First-principles data

Br8CdIn3Na3 [R-3m, rhombohedral]; DFT-HSE06; calculated band gap: 2.88 eV
CsMo2O8Pm [P-3m1, trigonal]; DFT-HSE06 (remark: 4f levels left out); calculated band gap: 5.56 eV
C11H7N [P21, monoclinic]; DFT-HSE06; calculated band gap: 3.34 eV
Cl6CuPt [C2/m, monoclinic]; DFT-HSE06; calculated band gap: 1.63 eV
SbSrZn [C2/m, monoclinic]; DFT-HSE06; calculated band gap: 0.72 eV
FTl [Pbcm, orthorhombic]; DFT-HSE06; calculated band gap: 3.58 eV
CeRb2S4Th [P2/m, monoclinic]; DFT-HSE06; calculated band gap: 0.00 eV
C26H30Co2N16O6 [P-1, triclinic]; DFT-HSE06; calculated band gap: 2.08 eV
CrSe5V [P21/m, monoclinic]; DFT-HSE06; calculated band gap: 0.00 eV
MoO6Te [R-3, rhombohedral]; DFT-HSE06; calculated band gap: 2.88 eV
Li2N6V3W [C2/m, monoclinic]; DFT-r2SCAN; calculated band gap: 0.00 eV
C15H16INO [P-1]; DFT-HSE06; calculated band gap: 2.43 eV
Cl6KRb2V [C2/m, monoclinic]; DFT-HSE06; calculated band gap: 3.05 eV
Gd2O6Se [I-42m, tetragonal]; DFT-HSE06; calculated band gap: 5.56 eV
ZrZnPN [R-3m]; DFT-HSE06; calculated band gap: 0.61 eV
Ge2I2Te [R-3m, rhombohedral]; DFT-HSE06; calculated band gap: 1.64 eV
TlSe-type InKS2; DFT-r2SCAN; calculated band gap: 2.72 eV
CsBiGeI6 [P312]; r2SCAN+rVV10; calculated band gap: 2.74 eV
AlIr4Ta3 [P4/mmm, tetragonal]; DFT-r2SCAN; calculated band gap: 0.00 eV
CaCl8IrLi2 [P-1, triclinic]; DFT-HSE06; calculated band gap: 1.53 eV
IrSc6Zn3 [P21/m, monoclinic]; DFT-r2SCAN; calculated band gap: 0.00 eV
C20H13N3OS [P-1, triclinic]; DFT-HSE06; calculated band gap: 2.28 eV
Ag2Se3Te2 [P-1, triclinic]; DFT-HSE06; calculated band gap: 0.00 eV
LiCuCl4 [P21/c]; DFT-HSE06; calculated band gap: 1.56 eV